When cubic Rb3VTe4 (I-43m) is calculated with HSE03, the mean atomic volume is 43.1 Å^3/atom.
We ran DFT-r2SCAN on monoclinic WTiSn2Se8 (C2/m) ((001)-plane biaxial strain: -1%) and found that its lattice constant a is 12.93 Å, its b-axis lattice constant is 7.746 Å, its c is 7.215 Å, its ρ is 6.017 g cm⁻³, its ⟨d_NN⟩ is 2.579 Å and its min. Sn–1NN distance is 2.734 Å.